Relaxed structures from a DFT study of Mg on In's site next to P on In's site in InP (F-43m)

They can include metastable forms, forms that only their symmetry keeps from distorting, and reference structures, such as a clean host or a free molecule. Many lattices were held, and may come from another functional. Learned potentials proposed many of the starting structures, and made any amorphous part.

A supercell with the defect (106 In, 1 Mg and 109 P atoms, charge +1), relaxed in r2SCAN:
216
Lattice="0 0 17.7201 0 17.7203 0 -17.7203 0 0" pbc="T T T"
In -5.894 -0.001 0.004
In -14.86 2.897 0.004
In -5.909 5.905 -0.001
In -0.015 5.905 0.015
In -14.769 8.86 0.004
In -8.861 8.857 -0.001
In -2.952 8.866 -0.002
In -11.802 11.801 0.013
In -8.844 14.756 0.014
In -2.929 14.798 0.033
P -10.39 1.466 1.425
P -13.302 4.376 1.421
P -16.238 13.361 1.423
P -1.403 16.287 1.401
P -16.282 1.43 1.469
P -4.42 1.472 1.479
P -7.391 4.421 1.47
P -1.48 4.417 1.479
P -16.243 7.381 1.476
P -10.346 7.375 1.47
P -4.428 7.383 1.473
P -13.298 10.342 1.477
P -7.383 10.334 1.475
P -1.468 10.35 1.467
P -10.336 13.29 1.48
P -4.427 13.293 1.469
P -7.383 16.248 1.477
P -13.304 16.251 1.5
In -8.886 0 2.928
In -17.704 2.939 2.945
In -11.824 2.947 2.946
In -5.902 2.946 2.948
In -14.769 5.877 2.927
In -14.775 11.855 2.918
In -0.034 14.799 2.928
In -2.912 17.688 2.912
In -14.789 0.035 2.966
In -8.86 5.902 2.951
In -2.951 5.901 2.951
In -11.821 8.859 2.953
In -5.903 8.856 2.954
In 0.002 8.867 2.952
In -8.858 11.811 2.959
In -2.952 11.818 2.952
In -11.809 14.763 2.96
In -5.901 14.769 2.955
P -13.284 1.479 4.441
P -7.396 1.47 4.414
P -1.48 1.473 4.419
P -16.245 4.431 4.43
P -10.345 4.424 4.421
P -4.431 4.426 4.43
P -13.3 7.369 4.415
P -7.385 7.38 4.428
P -1.474 7.384 4.427
P -10.343 10.336 4.43
P -4.428 10.338 4.428
P -16.233 10.355 4.411
P -13.294 13.292 4.427
P -7.383 13.293 4.432
P -1.469 13.294 4.426
P -16.248 16.241 4.424
P -10.337 16.246 4.428
P -4.421 16.253 4.421
In -11.81 -0.001 5.906
In -5.906 0 5.905
In -0.004 0 5.893
In -2.948 2.946 5.901
In -14.77 2.956 5.904
In -8.857 2.953 5.898
In -11.815 5.909 5.903
In -5.905 5.906 5.905
In 0.001 5.907 5.909
In -14.768 8.863 5.9
In -8.86 8.86 5.902
In -2.954 8.857 5.903
In -17.718 11.812 5.901
In -11.819 11.813 5.908
In -5.907 11.812 5.906
In -14.775 14.771 5.896
In -8.862 14.768 5.908
In -2.955 14.769 5.9
P -16.249 1.478 7.376
P -10.335 1.476 7.383
P -4.415 1.47 7.395
P -13.294 4.432 7.382
P -7.382 4.426 7.381
P -1.471 4.422 7.39
P -16.236 7.373 7.396
P -10.339 7.385 7.382
P -4.428 7.38 7.385
P -13.3 10.349 7.395
P -7.386 10.338 7.385
P -1.475 10.335 7.383
P -16.24 13.291 7.382
P -10.345 13.295 7.39
P -4.432 13.293 7.383
P -13.29 16.238 7.375
P -7.397 16.25 7.397
P -1.477 16.249 7.382
In -14.769 0 8.829
In -11.802 2.969 8.845
In -0.014 14.757 8.844
In -8.883 0 8.883
In -2.929 0.001 8.884
In -17.714 2.946 8.867
In -5.899 2.953 8.856
In -14.769 5.882 8.882
In -8.854 5.91 8.854
In -2.951 5.902 8.86
In -11.819 8.862 8.859
In -5.903 8.861 8.859
In 0.001 8.857 8.861
In -14.769 11.84 8.881
In -8.862 11.818 8.861
In -2.959 11.811 8.858
In -11.823 14.771 8.861
In -5.909 14.768 8.861
P -13.291 1.474 10.313
P -7.384 1.476 10.335
P -10.335 4.434 10.335
P -4.422 4.424 10.344
P -13.295 7.382 10.337
P -7.383 7.385 10.339
P -1.471 7.376 10.345
P -16.24 10.338 10.338
P -10.341 10.342 10.341
P -4.431 10.336 10.343
P -7.39 13.296 10.345
P -1.48 13.291 10.336
P -16.241 16.246 10.316
P -4.428 16.246 10.337
P -1.425 1.467 10.389
P -16.232 4.377 10.388
P -13.297 13.337 10.385
P -10.382 16.246 10.382
In -5.907 -0.002 11.81
In -11.835 0.057 11.834
In -2.947 2.947 11.823
In -8.845 2.969 11.802
In -17.715 5.897 11.822
In -11.804 5.919 11.804
In -5.903 5.909 11.815
In -14.768 8.857 11.815
In -8.859 8.862 11.819
In -2.954 8.859 11.821
In -11.818 11.815 11.817
In -5.908 11.814 11.819
In -0.013 11.802 11.802
In -14.823 14.794 11.843
In -8.862 14.772 11.822
In -2.96 14.763 11.808
In -14.714 2.91 11.85
In -17.691 17.659 11.852
P -10.313 1.473 13.291
P -4.441 1.478 13.284
P -13.295 4.446 13.293
P -7.382 4.432 13.294
P -1.421 4.376 13.301
P -16.247 7.387 13.29
P -10.337 7.381 13.295
P -4.415 7.369 13.299
P -13.289 10.334 13.289
P -7.395 10.349 13.3
P -1.477 10.342 13.297
P -16.243 13.272 13.293
P -10.385 13.337 13.296
P -4.427 13.292 13.294
P -7.375 16.238 13.289
P -1.5 16.252 13.303
P -16.06 1.29 13.477
P -13.451 16.421 13.451
In -11.851 2.91 14.712
In -17.665 14.825 14.722
In -8.83 -0.001 14.768
In -2.966 0.034 14.789
In -5.904 2.956 14.769
In -14.774 5.925 14.773
In -8.883 5.882 14.769
In -2.928 5.876 14.77
In -11.815 8.856 14.767
In -5.901 8.862 14.769
In -0.005 8.86 14.769
In -14.77 11.79 14.77
In -8.882 11.839 14.768
In -2.918 11.855 14.775
In -11.843 14.794 14.822
In -5.897 14.77 14.775
P -14.76 17.697 14.759
In -0.004 2.895 14.858
P -13.477 1.29 16.06
P -16.06 16.465 16.059
P -7.377 1.477 16.248
P -16.242 4.438 16.24
P -10.39 4.376 16.231
P -4.43 4.43 16.245
P -13.291 7.387 16.246
P -7.396 7.373 16.236
P -1.476 7.38 16.243
P -16.248 10.334 16.248
P -10.338 10.337 16.24
P -4.411 10.354 16.233
P -13.293 13.272 16.243
P -7.383 13.29 16.24
P -1.423 13.361 16.237
P -10.316 16.245 16.241
P -4.425 16.24 16.248
P -1.468 1.428 16.282
Mg -17.68 0.038 17.682
In -8.868 2.945 17.712
In -2.945 2.938 17.704
In -11.823 5.896 17.713
In -17.713 11.835 17.712
In -5.901 11.811 17.717
In -14.724 14.824 17.663
In -11.852 17.658 17.69
